First-principles data

* AgInSe2 [R3m]: r²SCAN+rVV10 (ρλ)_max (worst transport axis) 344 ×10⁻¹⁶ Ω m²
* VRuRh$_4$ [Cmmm]: r²SCAN (ρλ)_max (worst transport axis) 8.76 ×10⁻¹⁶ Ω m²
* BaCaNi [P2$_1$/m]: r²SCAN+rVV10 (ρλ)_max (worst transport axis) 48.2 ×10⁻¹⁶ Ω m²
* Y$_5$Au$_2$Si$_2$ [Cmce]: r²SCAN (ρλ)_max (worst transport axis) 62.8 ×10⁻¹⁶ Ω m²
* HfTa$_3$Mn$_4$ [P4/mmm]: r²SCAN (ρλ)_max (worst transport axis) 15.9 ×10⁻¹⁶ Ω m², degree of spin polarization of the current 0.0 %
* Ta$_4$W$_3$Cr [P4/mmm]: r²SCAN (ρλ)_max (worst transport axis) 11.1 ×10⁻¹⁶ Ω m², degree of spin polarization of the current -1 %
* TiPd$_8$Sn$_2$ [C2/m]: r²SCAN (ρλ)_max (worst transport axis) 28.5 ×10⁻¹⁶ Ω m²
* SrMg$_3$Pd$_2$ [P6/mmm]: r²SCAN (ρλ)_max (worst transport axis) 19.3 ×10⁻¹⁶ Ω m²
* Ca$_2$RhP [R3m]: r²SCAN+rVV10 (ρλ)_max (worst transport axis) 163 ×10⁻¹⁶ Ω m²
* Sr2MgAg4Zn3 [P-4m2]: r²SCAN (ρλ)_max (worst transport axis) 17.1 ×10⁻¹⁶ Ω m²
* Y$_3$MgC$_3$ [Pmma]: r²SCAN+rVV10 (ρλ)_max (worst transport axis) 55.9 ×10⁻¹⁶ Ω m²
* Nb$_3$CrMn$_2$ [P4/mmm]: r²SCAN (ρλ)_max (worst transport axis) 12.6 ×10⁻¹⁶ Ω m², degree of spin polarization of the current -5 %
* YNi$_3$B [Imma]: r²SCAN (ρλ)_max (worst transport axis) 30.7 ×10⁻¹⁶ Ω m²
* Mn$_3$Pd$_2$Au [P4/mmm]: r²SCAN (ρλ)_max (worst transport axis) 77.6 ×10⁻¹⁶ Ω m²
* GdAl [Cmcm]: r²SCAN (ρλ)_max (worst transport axis) 87.5 ×10⁻¹⁶ Ω m²
* terbium cobalt silicide (TbCo9Si2) [I4_1/amd, tetragonal]: r²SCAN (ρλ)_max (worst transport axis) 22.7 ×10⁻¹⁶ Ω m², degree of spin polarization of the current 70 %
* Ag3ThI2Br6 [C2/m, monoclinic]: r²SCAN+rVV10 (ρλ)_max (worst transport axis) 68.1 ×10⁻¹⁶ Ω m²
* Ti$_5$Pt [Cmmm]: r²SCAN (ρλ)_max (worst transport axis) 27.0 ×10⁻¹⁶ Ω m²
* dysprosium iridium silicide (DyIr2Si2) [P4/nmm, tetragonal]: r²SCAN (ρλ)_max (worst transport axis) 42.0 ×10⁻¹⁶ Ω m²
* LaAgAl2Si [I4mm]: r²SCAN (ρλ)_max (worst transport axis) 39.8 ×10⁻¹⁶ Ω m²
* CuCoSe$_4$ [P2$_1$/c]: r²SCAN (ρλ)_max (worst transport axis) 33.1 ×10⁻¹⁶ Ω m², degree of spin polarization of the current 43 %
* Ca$_5$Ga$_9$ [Cmcm]: r²SCAN (ρλ)_max (worst transport axis) 75.5 ×10⁻¹⁶ Ω m²
* Zr$_2$AgIn$_5$ [Pbam]: r²SCAN (ρλ)_max (worst transport axis) 20.8 ×10⁻¹⁶ Ω m²
* Ca$_2$AuGa$_5$ [Cmcm]: r²SCAN (ρλ)_max (worst transport axis) 35.4 ×10⁻¹⁶ Ω m²